Task: estimate the r²SCAN on HSE06 geometries result for a S-on-C substitution next to a vanadium-on-Si substitution in 4H-SiC (No. 186) (4H polytype, charge +1, spin 1, on the quasi-cubic site of C and the quasi-cubic site of Si, about C3v symmetry, nucleus: V with 4 C at 1.98 to 2.48 Å and 1 S at 2.31 Å, part of the defect and with the most spin) (remark: transition-metal guests' couplings missed their lab check; the orbital term is left out, and may be large).
Answer: ⁵¹V isotropic HFCC -45.7 MHz and A_dip(⁵¹V) (A_∥ = A_iso + 2A_dip) 36.3 MHz

Task: estimate the PBEsol on HSE06 geometries result for a vanadium-on-Ti substitution in anatase (TiO2) (charge -1, spin 1, about C2v symmetry, nucleus: V with 6 O at 1.93 to 2.07 Å, part of the defect and with the most spin) (remark: transition-metal guests' couplings missed their lab check; the orbital term is left out, and may be large).
Answer: ⁵¹V isotropic HFCC -93.8 MHz and A_dip(⁵¹V) (A_∥ = A_iso + 2A_dip) 39.9 MHz